Q: What does DFT-PBE give for L12 FeNi3 (Pm-3m) (remark: doubtful: the cell and its end members may not have kept one structure)?
A: The mixing energy relative to Fe and Ni in the Fm-3m structure is -128.1 meV atom⁻¹.

Q: What does DFT-PBE give for L10 FeNi (P4/mmm) (remark: doubtful: it includes the strain energy of another functional's geometry)?
A: The mixing energy relative to Fe and Ni in the Fm-3m structure is -144.5 meV atom⁻¹.